Simulation summary

formula	space group	case	method	remark	result
hydroxylated rutile SnO₂(110) with terminal OH groups at 4.7 per nm² and bridging OH groups at 4.7 per nm²	-	surface O atom (bonded to H and Sn, and to Ga of the adsorbate; donating an H bond to O; 0.1 Å above the adsorbate-free surface's top heavy atom) beside the adsorbed product of the step O-H* + GaMe3 → O-GaMe2* + CH4, 0.78 nm⁻² coverage	PBEsol ΔSCF on r²SCAN+rVV10 geometries	its lab check passed, but had no case like this; the product may have lower forms	core-level O 1s binding energy (from the vacuum level of the adsorbate-free surface, calibrated to one measured line) 537.14 eV; core-level O 1s binding-energy shift (relative to the substrate's own line) 1.19 eV
CoAl	Pm-3m	in uniaxial strain normal to (110), lateral lattice held	DFT-r2SCAN	not checked against measurements; run without spin, though a magnetic state lies lower at the highest stress; approximate; only a few wavevectors were tested	true stress at the first instability (an elastic one) 34.7 GPa; engineering tensile strain at the first instability 14.3 %
reaction Mo(N(CH3)2)4* → Mo(N(CH3)2)3* + N(CH3)2* on Si-terminated tetragonal MoSi2(112) precovered with 4.8 H per nm²	-	slab area 1.65 × 10⁻¹⁴ cm² per cell	RPBE//rev-vdW-DF2	the saddle has no imaginary mode on a rigid slab; the surface itself rearranges; any barrier to entering the layer is left out	energy of the transition state relative to the gas-phase reactant 0.30 eV
Ti–N bond scission by H₃PO₄(aq) in the TiF₃-NHTi(OH)₃ cluster model of an oxidized Ti nitride surface	-	3 additional explicit water molecules, 1 M etchant, pathway in which the metal first binds the incoming group	r²SCAN-D4/SMD//B3LYP-D4	this method missed its lab check; includes the metal's uptake of water; the metal may hold too few waters; forms with a further bridge, which can be much lower, were left out	Gibbs energy of the reactant complex relative to the separated reactants (25 °C) -78.5 kJ/mol; Gibbs energy of the first transition state relative to the separated reactants (Ti-O forms, 25 °C) -64.6 kJ/mol; Gibbs energy of the intermediate relative to the separated reactants (with the bond whole and a new group other than water on the metal, 25 °C) -106.5 kJ/mol; Gibbs energy of the product complex relative to the separated reactants (25 °C) -169.0 kJ/mol